Simulation summary

Hf3Zr3CoSb2 (P-62m, no. 189), neutral vacant Sb site (Va_Sb), supercell size: 27 atoms, reference: pure elements; MACE-MPA-0 (machine-learned potential); formation energy: 3.59 eV
Ba2SrCl6 (P-62m, no. 189), Se replacing Cl (Se_Cl) (12-fold site), substitution level 1/36; r2SCAN+D3(BJ)-ATM (remark: doubtful: it includes the strain energy of another functional's geometry); substitution energy: 3.61 eV
Hf2Al (I4/mcm), (100) surface, 13.5 Å film; r2SCAN+rVV10+SOC; work function: 3.36 eV
Ir4Zn5, (110) film, about 11 Å thick ({100} on the underlying cubic axes), with Ga for the outermost Zn; HSE06; work function: 4.99 eV
W3Mo (P4/nmm, no. 129), (100) face, film 7.9 angstroms in thickness; r2SCAN (remark: doubtful: the cells may differ in a second way, such as a distortion that only some of them made, so their differences needn't come from the stated change); work function: 4.10 eV
LaSeO3F (P21/m, no. 11), (001) face, film 13.4 angstroms in thickness; SevenNet-l3i5+D3(BJ) (machine-learned potential); surface energy: 0.60 J/m²
PdNi2InSb (P3m1), (11-20) surface, 6.3 Å film; HSE06; density of states within about 0.2 eV of the Fermi level: 0.387 states/eV per atom
orthorhombic YFeO3 (Pnma, no. 62), (100) face, film 5.5 angstroms in thickness; HSE06 (remark: doubtful: it includes the strain energy of another functional's geometry); surface energy: 0.91 J/m²